DFT results

| Formula | Space group | Case | Theory | Remark | Result |
|---|---|---|---|---|---|
| RuRhCo$_{2}$Ni | Cm | - | r2SCAN | - | calculated band gap 0.00 eV |
| Ti$_{3}$Sn | I4/mmm | (100) facet, 6.0-Å-thick slab | LDA | doubtful: it includes the strain energy of another functional's geometry | E$_{surf}$ 1.92 J m-2 |
| CaMgAuAl | C2/m | - | HSE12s | - | calculated band gap 0.00 eV |
| PbGeO$_{4}$ | Pnc2 | - | PBEsol+D3(BJ) | - | volume 11.2 Å³/atom |